Computed values

crystal & symmetry & case & method & remark & result \\
\hline
Ta3Ti3Ir2 & R32 & - & MACE-MPA-0 (machine-learned potential) & - & shear modulus (Hill average) 52.09 GPa; Young's modulus (Hill average) 144.2 GPa; elastic constant C11 273.9 GPa; elastic constant C12 172.3 GPa; elastic constant C13 173.4 GPa; elastic constant C33 288.3 GPa \\
Sc5AsO4 & Immm & - & GGA-PBEsol & - & bulk modulus 146 GPa \\
rhombohedral AgBiSe2 & R-3m & at 1.5 GPa & WC & doubtful: the gap is so narrow that the bands may be crossed or inverted & theoretical smallest direct gap 0.870 eV \\
Ta5Ag & C2/m & - & HSE & - & density of states within about 0.2 eV of the Fermi level 0.612 states/eV per atom \\
rhombohedral MgTiH$_{6}$ & R$\bar{3}$ & - & RPA@r2SCAN & doubtful: it includes the strain energy of another functional's geometry & energy of formation 0.23 eV/atom \\
monoclinic GeSi$_{13}$ & Cm & - & LAK & doubtful & mean electron mass 0.28 m_e \\
URu3B2 & P6/mmm & - & PBEsol+SOC & - & net moment 0.16 μB/atom \\
orthorhombic URuB$_{4}$ & Cmmm & +2% uniaxial strain along [001] & r2SCAN+rVV10 & - & volume 10.1 Å³/atom \\
tetragonal MoNi$_{9}$As$_{2}$ & P4/mmm & - & GGA-PBEsol & - & density of states within about 0.4 eV of the Fermi level 1.024 states/eV per atom \\
Sc4AlInSi4 & P4/m & +2.25% shear strain between [110] and [001] & r²SCAN & - & theoretical band gap 0.00 eV \\
rhombohedral Sn$_{7}$S$_{2}$Se$_{2}$Te$_{3}$ & R$\bar{3}$m & -2.4% biaxial strain in the (0001) plane & r²SCAN & - & volume 27.8 Å³/atom \\
trigonal ordered HfSe$_{1.8}$Te$_{0.2}$ & P3m1 & +2% biaxial strain in the (0001) plane, other dimensions held & r2SCAN+D3(BJ) & - & energy relative to the unstrained cell 8.614 meV/atom; mean in-plane stress, positive in tension 2.657 GPa \\